Crystal; Symmetry; Method; Result
CeOs2; Fd-3m; DFT-r2SCAN; EFG Vzz (Ce) 0.00 ×10²¹ V/m²
VMgP₄O₁₂; C2/c; r2SCAN+U shifted to the HSE06 gap; "principal refractive index at 589 nm (axis close to the bc-plane normal) 1.61; real part of the refractive index for E ∥ b at 589 nm 1.62; n at 589 nm along the indicatrix axis 7° from the crystallographic c axis 1.64"
TiKI₃; P1; r2SCAN+U+rVV10; "E_above_hull 23 meV atom⁻¹; crystal density 4.05 g/cc; ΔEf with SOC -1.250 eV/atom"
Np₂CrTl₃S₆; C2/m; DFT-HSE06; computed min. direct gap 0.97 eV